Simulation summary

Formula; Space group; System; Functional; Remark; Result
RbZnAuTe2; Cmme; -; OFR2; -; calculated band-gap energy 1.53 eV
Ti2FeIr; Fm-3m; Ni replacing Fe, site fraction 1/8; PBEsol; -; "density of states within about 0.4 eV of the Fermi energy 0.770 states/eV per atom; maximum atom-resolved spin moment 1.206 μ_B"
BaSrGe2; Pmc21; (010) surface, 12.5 Å film; r2SCAN+D3(BJ)-ATM; -; surface energy γ 0.82 J/m^2
C4N2H12Cl; P21/c; -; HSE06; -; calculated band-gap energy 6.59 eV
MoMnGaC (11-20) surface; P-3m1; 5.9 Å thick; HSE12; -; calculated band-gap energy 0.00 eV
ordered FeGa0.2Al0.8 (110) surface; P4/mmm; 8.1 Å thick; r2SCAN; -; net magnetic moment μ 1.10 μB/atom
MgGa2Se2Te2; P1; neutral Te vacancy (site 2 of 2), 35-atom cell; PBE0; -; "calculated width of the largest electronic gap close to EF 2.806 eV; calculated occupied-unoccupied gap 2.806 eV"
Fe5Co3B4; Amm2; -; r2SCAN; -; "density of states within about 0.4 eV of the Fermi energy 0.547 states/eV per atom; spin polarization near the Fermi level -53.96 %; maximum atom-resolved spin moment 2.635 μ_B"
ordered Ge0.25Si0.75 (001) surface; Pmmn; 16.4 Å film with H-terminated surfaces; HSE06; -; conduction band minimum below the vacuum level 3.65 eV
MgZn2SSe2 (100) surface; I-4m2; 9.9 Å thick; SevenNet-0 (machine-learned potential); -; surface energy γ 0.41 J/m^2
SrPd3P; C2/m; -; LDA; -; density of states within about 0.4 eV of the Fermi energy 0.423 states/eV per atom
Ru2Al3; I4/mmm; Ga substituting for Ru, 1 in 18; MACE-MPA-0 (machine-learned potential); -; energy of substitution 1.81 eV
Fr2WF6; Fm-3m; Sb replacing W, site fraction 1/4; r2SCAN; -; "lattice constant a 9.350 angstrom; mean dopant-site bond length (CN = 6) 2.191 angstrom; ΔV/V (per-atom volumes) 2.700 %"
Ag2In2SeTe3; C2; -; r2SCAN; -; bulk modulus B0 43 GPa
RbK2Cu3As2; R-3m; neutral vacant As site, 32-atom cell, chemical potentials of the pure elements; MACE-MPA-0 (machine-learned potential); -; energy of formation 2.58 eV
Cs2KI3; -; film, in (11-20) orientation,, roughly 10 Å in thickness, a {110} face of the cubic parent, outermost cesium substituted with sodium; PBEsol; -; valence band maximum below the vacuum level 5.44 eV
TiVW (100) surface; P4/nmm; 10.8 Å thick; PBEsol; -; surface energy γ 2.72 J/m^2
MgCdHgS3 (010) surface; Imm2; 8.2 Å thick; MS-PBEl; -; valence band maximum below the vacuum level 5.81 eV
ZnTiNb2O8; P2; neutral native Ti interstitial, 24 atoms/cell; HSE06; -; "calculated width of the largest electronic gap close to EF 2.861 eV; calculated occupied-unoccupied gap 0.000 eV; total spin moment per cell 2 μ_B; maximum atom-resolved spin moment 0.733 μ_B"
Fe2B (diiron boride); I4/mcm; -; PBEsol+DMFT; -; "long-time d-shell moment in the paramagnet (maximum over sites) 0.856 μ_B; maximum short-time (τ = 0) d-shell moment 1.929 μ_B"
Y4RuCu3 (110) surface; P4/mmm; 12.0 Å thick; LDA; doubtful: it includes the strain energy of another functional's geometry; surface energy γ 1.54 J/m^2
NiCu2AgAl; Pm; -; WC; -; heat of formation 0.09 eV/atom
Zr4C3P; R-3m; neutral N in an interstitial position, 32 atoms/cell; HSE06; -; density of states within about 0.4 eV of the Fermi energy 0.143 states/eV per atom
Zr6AlN; R-3; -; PET-OMAD-S (machine-learned potential); -; "C44 39.29 GPa; Poisson's ratio (Voigt–Reuss–Hill average) 0.327; speed of sound (longitudinal, polycrystalline) 5.061 km/s; polycrystalline transverse sound velocity 2.566 km/s; θD from elastic constants 319.3 K"
ordered CaGa0.5Al0.5; Cmcm; In replacing Al, site fraction 1/8; HSE06; doubtful: it includes the strain energy of another functional's geometry; energy of substitution -0.23 eV
NbW2Mo8 (100) surface; C2/m; 16.8 Å thick; HSE06; -; electron work function 3.85 eV
BiAsS3; Pnma; (001) surface, 13.0 Å film; PBEsol; -; surface energy γ 0.17 J/m^2
B2 RhAl; Pm-3m; Co substituting for Rh, 1 in 16; AM05; doubtful: it includes the strain energy of another functional's geometry; energy of substitution 1.05 eV
Zr2VCN2 (010) surface; Imm2; 6.7 Å thick; r2SCAN; -; net magnetic moment μ 0.10 μB/atom
Mn2B (dimanganese boride); I4/mcm; (100)-oriented surface, 5.0 Å thick; LDA; doubtful; "density of states within about 0.2 eV of the Fermi energy 0.963 states/eV per atom; spin polarization near the Fermi level 5.36 %; maximum atom-resolved spin moment 3.251 μ_B"
Ru2Si; Pnma; Fe replacing Ru (site 2 of 2), site fraction 1/16; r2SCAN; doubtful; energy of substitution 0.37 eV
Sc5Se4S; I4/m; (100) surface, 8.5 Å film; WC; -; density of states within about 0.2 eV of the Fermi energy 0.664 states/eV per atom